Simulation summary

MACE-MPA-0 (machine-learned potential) run on FePt4Zn (P4/mmm, #123) finished: elastic constant C44 = 87.19 GPa, Poisson's ratio (Hill average) = 0.340, longitudinal speed of sound in a polycrystal = 4.336 km/s, transverse speed of sound in a polycrystal = 2.134 km/s, elastic Debye temperature = 291.0 K
SOGGA11 run on Mg2Sc2Au2AgZn (P-4m2) finished: density of states within about 0.4 eV of the Fermi level = 0.516 states/eV per atom
r²SCAN+D3(BJ) run on ordered Hg0.25Zn0.75S0.625Se0.375 (R3m, #160), selenium-site arsenic (site 1 of 3), 1 in 9 (remark: doubtful: it includes the strain energy of another functional's geometry) finished: substitution energy = 2.1 eV
DFT-LDA run on ZrMnZnCu3 (R3m, #160) finished: volume = 13 Å³/atom